Simulation summary

cubic ZrO₂ [Fm-3m] by BSE on r²SCAN => oxygen K-edge XANES linear dichroic signal 0.00 Mb, BSE depth of the lowest-energy O K-edge XAS peak below the CBM 0.8 eV
RhAsSe [Pbca] by r²SCAN+rVV10 => calculated Eg 0.90 eV